beta-HfMo2O8, Zr on the Hf site, 1 out of 4
functional: HISS
calculated max. energy gap near EF: 5.245 eV
calculated energy separation between the highest filled and lowest empty states: 5.245 eV

Zr8GaCo3 [P422, #89]
functional: r2SCAN+rVV10
ΔEf: -0.23 eV per atom

Ti2AlC MAX phase, Ca on the Ti site, 1 out of 16
functional: PBEsol
energy of substitution: 3.40 eV

Zr4NiSn [P4/mcc, #124], neutral Sn vacancy, 24-atom host supercell
functional: r2SCAN-L
density of states within about 0.4 eV of the Fermi energy: 1.264 states/eV per atom

BaIr2In5 [Immm, #71]
functional: PBEsol
compression modulus: 68 GPa

UCu2Ge2 [I4/mmm], (100) surface, 7.9 Å film
functional: PBEsol
workfunction: 4.09 eV

LaRh2NiGa4 [R-3m, #166]
functional: PET-OMat-S (machine-learned potential)
GH: 42.34 GPa
Young's modulus E in the Hill approximation: 112.1 GPa
C11: 186.7 GPa
C12: 92.29 GPa
C13: 68.05 GPa
C33: 142.3 GPa

orthorhombic perovskite YScO3, Cr on the Sc site, 1 out of 8
functional: N12
remark: doubtful: it includes the strain energy of another functional's geometry
energy of substitution: 3.90 eV

TiHfTaSe6 [P3m1], neutral Se vacancy (site 4 of 6), 36-atom cell
functional: HSE06+D3(BJ)
density of states within about 0.4 eV of the Fermi energy: 0.171 states/eV per atom

YSc3BiTe3 [Amm2]
functional: r²SCAN
compression modulus: 64 GPa

CoPdSi [P4/nmm]
functional: r²SCAN
density of states within about 0.2 eV of the Fermi energy: 0.681 states/eV per atom

V2FeGa [Ama2], neutral V-on-Ga antisite, 32-atom cell, from the pure elements
functional: OFR2
remark: doubtful: it includes the strain energy of another functional's geometry
defect formation enthalpy ΔHf: 0.75 eV

BaPd2Al [R-3m]
functional: HSE12
density of states within about 0.4 eV of the Fermi energy: 0.387 states/eV per atom

ZnTe [F-43m, #216], Nb on the Zn site, 1 out of 16
functional: MACE-MPA-0+D3(BJ) (machine-learned potential)
energy of substitution: 2.42 eV

CoPtF6 [R-3], Cr substituting for Co, 1 in 4
functional: PBEsol+DMFT
largest long-lived d-shell local moment in the paramagnetic state: 2.967 μ_B
maximum instantaneous local moment of a d shell: 3.069 μ_B

Pd2Ni2GeSi [P4mm, #99], Co on the Ni site, 1 out of 8
functional: r²SCAN
density of states within about 0.4 eV of the Fermi energy: 0.188 states/eV per atom